DFT results

We ran DFT (PBEsol) on the band of the bend of OH bonded to La and Si (mixed with the bend of OH bonded to Si; Si-O stretch of OH bonded to Si; one mode per cell) at the reacting site before the step La-O-H* + HfCl4 → La-O-HfCl3* + HCl (earlier: LaCp3 binds at O-H and loses Cp as CpH, then H2O replaces the grafted group's Cp with OH, releasing CpH (twice)) on α-cristobalite SiO2(101) with 4.9 single silanols per nm² (1.6 nm² cell) (remark: such values missed their lab check in r2SCAN+rVV10; other bonds also changed, which the equation doesn't show) and found that its harmonic wavenumber is 930 cm-1.